compound, case, theory, remark, "lowest segregation energy, referenced to a substitutional site in bulk NiSi2 (negative values favour segregation) [eV]"
Ru substituting for Ni at the Σ11 (113)[1-10] symmetric tilt grain boundary in fluorite NiSi2, one solute atom per 0.72 nm², RPBE, not checked against measurements, -0.17